Computed values

Formula  Space group  System  Method  Result
Ni5O8  R-3m  temperature: 300  HSE06  proportion of heat-carrying phonon scattering due to 4-phonon interactions at room temperature (Peierls-Boltzmann equation, HSE06 hybrid functional) 2.6 %; MFP below which phonons contribute 50% of κ_lat at room temperature (HSE06, BTE) 82.6 nm
BiMnO5P  P-1  -  r2SCAN+U  G 33.3 GPa; Young's modulus 85.9 GPa
SnAuPtMg2Sb  R3m  -  r2SCAN+rVV10  smallest eigenvalue of the plasma frequency tensor 5.87 eV; Ep,mid/Ep,max of the three principal plasma energies 1; solar absorption efficiency of a flat surface 37 %; visible light transmission (VLT) at 10 nm film thickness 70 %; −ε1/ε2 at 633 nm 1.20; optical reflectance for 633 nm light 59 %
TiSe7  P2_1/m  -  r2SCAN+D4  G 18 GPa; Young's modulus 44 GPa
Ti5In2O12  C2/m  -  revTPSS  ρ 4.64 g cm⁻³
ZrPbO3  R3m  element: Zr  harmonic phonons in HSE06 (as a correction to r2SCAN's)  lowest HSE06 optical phonon frequency at Γ (negative if imaginary) 19 1/cm; HSE06 highest zone-center phonon frequency without the non-analytical correction 802 1/cm; wavenumber of the softest cell-doubling phonon with the HSE06 hybrid functional (negative when imaginary) 24 1/cm; frequency of the most unstable phonon mode in HSE06 (negative, or 0 if all modes are stable) 0 1/cm; highest phonon wavenumber from the HSE06 hybrid functional 802 1/cm; first moment of the normalized HSE06 phonon DOS 282 1/cm
AlSi7P2  P-3m1  -  rev-vdW-DF2  ΔEf -0.1 eV per atom
Ag2MgF8  P4/mcc  -  HSE06  calculated Eg (direct) 3.21 eV
Ti2Ta2O9  C2/m  -  r2SCAN  ΔEf -3.2 eV per atom
Pt3K4S5  P6_3/mcm  (0001) surface  r2SCAN  ionisation energy 2.9 eV
SnHg2Ag3CsAs4Te2Se10  C2  temperature: 300  r2SCAN+rVV10  κL along the highest-κ direction at room temperature (r2SCAN, BTE) 0.30 W m⁻¹ K⁻¹; direction-averaged phonon thermal conductivity of the isotopically pure crystal at room temperature from the Boltzmann transport equation with r2SCAN 0.26 W m⁻¹ K⁻¹; proportion of heat-carrying phonon scattering due to four-phonon interactions in an r2SCAN BTE calculation at room temperature 22.0 %; phonon MFP at 50% of cumulative κL at room temperature from the Boltzmann transport equation with r2SCAN 8.1 nm; phononic thermal conductivity κph parallel to the crystallographic a axis at room temperature from the BTE at the r2SCAN level 0.26 W m⁻¹ K⁻¹; lattice contribution to the thermal conductivity along b at room temperature (Boltzmann transport, r2SCAN meta-GGA) 0.23 W m⁻¹ K⁻¹
IrTe3  Pnnm  -  r2SCAN+rVV10  total magnetic moment per atom 0.0 μB per atom